| Crystal | Symmetry | System | Theory | Remark | Result |
|---|---|---|---|---|---|
| (101) surface of α-cristobalite SiO$_2$ with a single-silanol density of 4.9 nm⁻² | - | C atom (in C9H17HfN2O3; bonded to H and 2 C; C-C 1.34 to 1.49 Å) of the adsorbed product of the step O-Hf(C5H5)(NMe2)2* + O3 → O-Hf(NMe2)2(C5H5O3)* (earlier: HfCp(NMe2)3 binds at O-H and loses NMe2 as HNMe2), adsorbed at an areal density of 0.61/nm² | PBEsol ΔSCF on r2SCAN+rVV10 geometries | not checked against measurements; the product may have lower forms | C 1s XPS chemical shift vs. C bonded to H, 2 C and Hf in the free HfCp(NMe2)3 molecule -0.59 eV |
| bare monoclinic HfO2(-111) | - | C atom (in C5HF6O2; bonded to O and 2 C; one of 2 alike) of reacted hexafluoroacetylacetone (enol) (split into C5HF6O2 (on Hf) and H (on O)), coverage 0.76 per nm² | r2SCAN ΔSCF on r2SCAN+rVV10 geometries | not checked against measurements; other products may be lower; less sure, as electrons probably drifted into a level that the hole pulls down | relative C 1s binding energy (zero at C bonded to O and 2 C in Hhfac vapour, 1.23, 1.43 and 1.54 Å from the neighbouring heavy atoms) -1.55 eV; final-state (screening) part of the C 1s shift (relative to C bonded to O and 2 C in gaseous Hhfac, 1.23, 1.43 and 1.54 Å from its heavy neighbours) -1.65 eV |
| bare Mo(110) slab | - | C atom (bonded to 2 H, C and Ga, and to Mo of the surface; one of 2 alike) of intact adsorbed GaEt3, adsorbed at an areal density of 0.89/nm² | PBEsol ΔSCF on r2SCAN+rVV10 geometries | not checked against measurements; at best metastable, as a reacted form is lower | core-level C 1s binding-energy shift (relative to C bonded to 2 H, C and Ga in gaseous GaEt3, after adding the adsorbate-free surface's work function) -1.03 eV |
| Ru(0001), with a quarter layer of O in hcp hollows (2×2) | - | C atom (bonded to 3 H and N; one of 2 alike) of intact adsorbed SiH3(NMe2), coverage 0.99 per nm² | r2SCAN ΔSCF on r2SCAN+rVV10 geometries | not checked against measurements; at best metastable, as a reacted form is lower | core-level C 1s binding-energy shift (relative to C bonded to 3 H and N in gaseous SiH3(NMe2), after adding the adsorbate-free surface's work function) -0.99 eV; initial-state part of the C 1s shift (relative to C bonded to 3 H and N in gaseous SiH3(NMe2), after adding the adsorbate-free surface's work function) 1.23 eV; final-state (screening) part of the C 1s shift (relative to C bonded to 3 H and N in gaseous SiH3(NMe2), after adding the adsorbate-free surface's work function) -2.22 eV |
| Si(111) slab with every first-layer Si singly terminated by H | - | C atom (in C2H5; bonded to 3 H and C) of reacted C2H4 (turned into C2H5 (with H from the slab, on Si)), adsorbed at an areal density of 0.87/nm² | HSE06 ΔSCF on r2SCAN+rVV10 geometries | not checked against measurements; other products may be lower | ΔBE(C 1s) vs. C bonded to 2 H and C in C$_2$H$_4$(g) -1.46 eV |
| hydroxylated α-Al2O3(0001), with 15.3 bridging OH per nm² | - | C atom (in C13H17HfO; bonded to 3 C and Hf) of the adsorbed product of the step O-H* + Hf(MeCp)2Me(OMe) → O-Hf(MeCp)2(OMe)* + CH4, coverage 0.73 per nm² | PBEsol ΔSCF on r2SCAN+rVV10 geometries | not checked against measurements; the product may have lower forms | core-level C 1s binding-energy shift (relative to C bonded to 3 C and Hf in gaseous Hf(MeCp)2Me(OMe)) -1.44 eV |
| β-Si$_3$N$_4$ (0001) with surface densities of 6.0 nm⁻² for NH$_2$ and 6.0 nm⁻² for NH | - | C atom (in C4H10AlO; bonded to 3 H and C; one of 2 alike) of the adsorbed product of the step N-H* + AlMe2(OiPr) → N-AlMe(OiPr)* + CH4, adsorbed at an areal density of 0.67/nm² | PBEsol ΔSCF on r2SCAN+rVV10 geometries | not checked against measurements; the product may have lower forms | chemical shift of the C 1s binding energy against C with 3 H and one C as neighbours in the free AlMe2(OiPr) molecule -1.62 eV |
| 4H-CSi | P6$_3$mc | hydrogen–silicon defect pair (H$_\text{i}$–Si$_\text{C}$), 4H polytype, charge -1, on the C site with 4 Si at 1.89 Å, atom: C with 4 Si at 1.86 to 1.89 Å, 2.3 Å from the defect | r2SCAN ΔSCF | such values missed their lab check | ΔE$_B$(C 1s) relative to the same site in the perfect lattice -0.90 eV; C 1s core-level binding energy shift relative to the average over C sites in the perfect crystal -0.88 eV; initial-state C 1s binding-energy shift with respect to the corresponding site in the pristine crystal -0.84 eV; final-state relaxation contribution to the C 1s BE shift from the perfect-lattice value at the same site -0.06 eV |
| RuAl(110) (clean surface) | - | C atom (bonded to 3 H and O) of intact adsorbed SiMe3(OMe), adsorbed at an areal density of 1.00/nm² | RPBE ΔSCF on r2SCAN+rVV10 geometries | not checked against measurements; at best metastable, as a reacted form is lower | core-level C 1s binding-energy shift (relative to C bonded to 3 H and O in gaseous SiMe3(OMe), after adding the adsorbate-free surface's work function) -1.16 eV |
| TiN(100) (clean surface) | - | C atom (in C8H10O2Ru; bonded to 3 H and C; 3.3 Å above the adsorbate-free surface's top heavy atom) of the adsorbed product of the step Ru(dmbd)(CO)3 → Ru(dmbd)(CO)2* + CO* (dmbd = 2,3-dimethylbutadiene), adsorbed at an areal density of 0.86/nm² | PBEsol ΔSCF on r2SCAN+rVV10 geometries | not checked against measurements; the product may have lower forms | core-level C 1s binding-energy shift (relative to C bonded to 3 H and C in gaseous Ru(dmbd)(CO)3, after adding the adsorbate-free surface's work function) -2.76 eV |
| SiO$_2$ layer on the 4H-SiC(1$\bar{1}$00) surface | - | C atom (bonded to 1 O at 1.53 Å and 3 Si at 1.89 to 1.92 Å; 2.2 Å from the defect's centre; 1.1 Å into the 4H-SiC from the interface) at interstitial H (charge +1; 0.5 Å into the amorphous SiO2 from the interface) in a stack | r2SCAN ΔSCF on HSE06 geometries | atoms' shifts narrowly missed their lab check; one small model of the interface | C 1s CLS vs. the mean BE inside defect-free 4H-SiC 2.67 eV |